First-principles data

With rev-vdW-DF2 on r2SCAN+rVV10 geometries, we obtain for one Kr atom in a-ZrSiO₄ (remark: not checked against measurements; a learned potential made the glass; in some cells what the saddle joins is unconfirmed) a median permeation barrier over 5 cells (highest point on the lowest-barrier path through the glass, relative to the free gas) of 3.26 eV and a median Ea for diffusion (highest transition state on the easiest route through the glass vs. the most stable site, n = 5 cells) of 2.98 eV.

Calculations on one N2 molecule in amorphous Al3O3N (at one cell's bottleneck, in a ring of 5 Al, 1 N and 4 O atoms, centred 1.27 Å from the nearest atom of the undisturbed glass, closest contact N to Al 2.04 Å) with PBE0-D3(BJ) on r2SCAN+rVV10 geometries (remark: not checked against measurements; a learned potential made the glass; bonds of the glass change; for the intact gas, which may also react with the glass; the gas is partly an ion, which semilocal DFT favours; one of the path's saddles is unconfirmed, so the barrier may be too low; a lower path may be missing) yield a percolation barrier for permeation through the glass, measured from the free gas of 5.44 eV and a diffusion activation energy ED (maximum along the most favourable pathway through the glass, measured from the most stable site) of 3.11 eV.

Calculations on one HF molecule in amorphous SiOₓ with x = 1.5 (modelled as Si44O66) (at one cell's bottleneck, in a ring of 7 Si and 5 O atoms, centred 2.05 Å from the nearest atom of the undisturbed glass, closest contact H to O 1.43 Å) with rev-vdW-DF2 on r2SCAN+rVV10 geometries (remark: not checked against measurements; the glass is a bond-switching model) yield a percolation barrier for permeation through the glass, measured from the free gas of 0.33 eV and a diffusion activation energy ED (maximum along the most favourable pathway through the glass, measured from the most stable site) of 0.77 eV.

Calculations on one triplet O2 molecule in amorphous Hf2Si2O5N2 (at one cell's bottleneck, centred 1.23 Å from the nearest atom of the undisturbed glass, closest contact O to Hf 2.16 Å) with PBE0-D3(BJ) on r2SCAN+rVV10 geometries (remark: not checked against measurements; a learned potential made the glass; bonds of the glass change; the search can miss sites where the gas takes an electron or reacts; for the intact gas, which may also react with the glass; what the saddle joins is unconfirmed; the gas is partly an ion, which semilocal DFT favours; some of the gas's spin passes to the glass; the top is approximate, as no saddle converged) yield a percolation barrier for permeation through the glass, measured from the free gas of 2.96 eV and a diffusion activation energy ED (maximum along the most favourable pathway through the glass, measured from the most stable site) of 2.87 eV.

Calculations on one H2O molecule in a-Nb₂O₅ (at one cell's bottleneck, centred 1.68 Å from the nearest atom of the undisturbed glass, closest contact H to O 1.69 Å) with rev-vdW-DF2 on r2SCAN+rVV10 geometries (remark: not checked against measurements; a learned potential made the glass; bonds of the glass change; for the intact gas, which may also react with the glass; what the saddle joins is unconfirmed; the barrier is only a lower bound for its path; one of the path's saddles is unconfirmed, so the barrier may be too low; a lower path may be missing) yield a percolation barrier for permeation through the glass, measured from the free gas of 0.83 eV.

Calculations on one Ne atom in a-Ta₂O₅ (at one cell's bottleneck, in a ring of 5 Ta and 5 O atoms, centred 1.82 Å from the nearest atom of the undisturbed glass, closest contact Ne to O 2.48 Å) with r2SCAN+rVV10 (remark: not checked against measurements; a learned potential made the glass; the top is approximate, as no saddle converged) yield a percolation barrier for permeation through the glass, measured from the free gas of 0.42 eV, a diffusion activation energy ED (maximum along the most favourable pathway through the glass, measured from the most stable site) of 0.56 eV and a zero-point vibrational energy correction to the permeation barrier height of 0.03 eV.

Calculations on one He atom in a-Sc₂O₃ with r2SCAN+rVV10 (remark: not checked against measurements; a learned potential made the glass; in some cells a lower path may be missing) yield a median permeation barrier over 5 cells (highest point on the lowest-barrier path through the glass, relative to the free gas) of 1.69 eV, a permeation activation energy EP including zero-point energy (highest point of the easiest path across the glass, gas-phase reference, 5-cell median) of 1.77 eV, a median Ea for diffusion (highest transition state on the easiest route through the glass vs. the most stable site, n = 5 cells) of 1.18 eV and a ZPVE-corrected diffusion energy barrier (top of the easiest percolation path through the glass, lowest-energy site taken as zero, median over 5 cells) of 1.19 eV.

Calculations on one NH3 molecule in a-GeSe₂ (at one cell's bottleneck, in a ring of 10 Ge and 10 Se atoms, centred 2.37 Å from the nearest atom of the undisturbed glass, closest contact N to Se 2.65 Å) with r2SCAN on r2SCAN+rVV10 geometries (remark: not checked against measurements; a learned potential made the glass; the top is approximate, as no saddle converged) yield a percolation barrier for permeation through the glass, measured from the free gas of 0.23 eV and a diffusion activation energy ED (maximum along the most favourable pathway through the glass, measured from the most stable site) of 0.53 eV.

With r2SCAN+rVV10, we obtain for one H2 molecule in amorphous MgAl2O4 (at one cell's bottleneck, in a ring of 3 Al, 1 Mg and 4 O atoms, centred 1.68 Å from the nearest atom of the undisturbed glass, closest contact H to Al 1.89 Å) (remark: not checked against measurements; a learned potential made the glass) a percolation barrier for permeation through the glass, measured from the free gas of 1.97 eV, a diffusion activation energy ED (maximum along the most favourable pathway through the glass, measured from the most stable site) of 1.69 eV and a zero-point vibrational energy correction to the permeation barrier height of 0.22 eV.

Calculations on one Ar atom in amorphous CaMgSi2O6 (at one cell's bottleneck, in a ring of 2 Ca, 3 Si and 5 O atoms, centred 1.09 Å from the nearest atom of the undisturbed glass, closest contact Ar to O 2.67 Å) with r2SCAN+rVV10 (remark: not checked against measurements; a learned potential made the glass; bonds of the glass change; a lower path may be missing) yield a percolation barrier for permeation through the glass, measured from the free gas of 3.48 eV, a diffusion activation energy ED (maximum along the most favourable pathway through the glass, measured from the most stable site) of 2.76 eV and a zero-point vibrational energy correction to the permeation barrier height of 0.03 eV.

With r2SCAN on r2SCAN+rVV10 geometries, we obtain for one H2O molecule in low-k organosilicate glass (SiCOH) with a 2:3 CH3:Si ratio (Si₂₇C₁₈O₄₅H₅₄ supercell) (at one cell's bottleneck, in a ring of 12 Si and 12 O atoms, centred 2.22 Å from the nearest atom of the undisturbed glass, closest contact H to H 1.95 Å) (remark: not checked against measurements; the glass is a bond-switching model; a lower path may be missing) a percolation barrier for permeation through the glass, measured from the free gas of 0.24 eV and a diffusion activation energy ED (maximum along the most favourable pathway through the glass, measured from the most stable site) of 0.57 eV.

Calculations on one Ar atom in a-HfAl₂O₅ (at one cell's bottleneck, in a ring of 4 Al, 1 Hf and 5 O atoms, centred 0.97 Å from the nearest atom of the undisturbed glass, closest contact Ar to Al 2.41 Å) with r2SCAN+rVV10 (remark: not checked against measurements; a learned potential made the glass; bonds of the glass change; a lower path may be missing) yield a percolation barrier for permeation through the glass, measured from the free gas of 5.25 eV, a diffusion activation energy ED (maximum along the most favourable pathway through the glass, measured from the most stable site) of 4.10 eV and a zero-point vibrational energy correction to the permeation barrier height of 0.04 eV.